| crystal | space group | system | method | result | experimental value |
|---|---|---|---|---|---|
| orthorhombic K₇Cu₅Au₂₄ intermetallic | Immm, #71 | - | r²SCAN | crystallographic density Dx 11.70 g/cc; E_hull (compound itself excluded from the hull) 15 meV atom⁻¹; cohesion energy 3.21 eV/atom; N(EF) 0.22 per eV per atom | - |
| cubic molybdenum zinc germanide Mo₂Zn₃Ge | P4₁32, #213 | - | r²SCAN | crystallographic density Dx 9.13 g/cc; E_hull (compound itself excluded from the hull) 198 meV atom⁻¹; cohesion energy 3.16 eV/atom; N(EF) 0.55 per eV per atom | - |
| orthorhombic mercury gallium sulfide Hg₃Ga₂S₆ | Fdd2, #43 | nonmagnetic calculation | r²SCAN | crystallographic density Dx 6.00 g/cc; cohesion energy 2.73 eV/atom | - |
| tetragonal AcNaOTe | P4/nmm, #129 | - | r2SCAN+rVV10 | crystallographic density Dx 6.46 g/cc; E_hull (compound itself excluded from the hull) 52 meV atom⁻¹; cohesion energy 5.02 eV/atom | - |
| hexagonal titanium niobium tin boride TiNbSnB₃ | P6̄m2, #187 | - | r²SCAN | crystallographic density Dx 6.78 g/cc; E_hull (compound itself excluded from the hull) 117 meV atom⁻¹; cohesion energy 6.22 eV/atom; N(EF) 0.31 per eV per atom | - |
| Pd15Te4 | P213 | - | r²SCAN | crystallographic density Dx 11.09 g/cc; E_hull (compound itself excluded from the hull) 37 meV atom⁻¹; cohesion energy 3.92 eV/atom; N(EF) 0.53 per eV per atom | - |
| monoclinic iron vanadium nitride FeV₃N₄ | Cm, #8 | - | r²SCAN | crystallographic density Dx 6.14 g/cc; E_hull (compound itself excluded from the hull) 116 meV atom⁻¹; cohesion energy 5.67 eV/atom; N(EF) 0.20 per eV per atom | - |
| KMgZrF7 | Cmcm | - | r²SCAN | crystallographic density Dx 3.48 g/cc; E_hull (compound itself excluded from the hull) 16 meV atom⁻¹; cohesion energy 5.25 eV/atom | - |
| monoclinic RhCuP₂O₇ | P2₁, #4 | - | r2SCAN+rVV10 | crystallographic density Dx 4.46 g/cc; E_hull (compound itself excluded from the hull) 66 meV atom⁻¹; cohesion energy 5.10 eV/atom | - |
| orthorhombic thulium iodide TmI₃ | Cmcm, #63 | - | r2SCAN+rVV10 | crystallographic density Dx 6.03 g/cc; E_hull (compound itself excluded from the hull) 65 meV atom⁻¹ | TmI3 (trigonal, R-3): density = 5.6 g/cm³ |
| orthorhombic Ag₂Si₃O₇ | Cmc2₁, #36 | - | r²SCAN | crystallographic density Dx 3.98 g/cc; E_hull (compound itself excluded from the hull) 34 meV atom⁻¹; cohesion energy 5.55 eV/atom | - |
| monoclinic Co₄GeP₃ | P2₁/m, #11 | - | r²SCAN | crystallographic density Dx 7.17 g/cc; E_hull (compound itself excluded from the hull) 2 meV atom⁻¹; cohesion energy 4.56 eV/atom; N(EF) 0.30 per eV per atom | - |